When Ir4As4TeSe3 in R3 is calculated with vdW-DF-cx (remark: doubtful: it includes the strain energy of another functional's geometry), the mixing energy relative to IrAsTe and IrAsSe in the P213 structure is 21.93 meV atom⁻¹.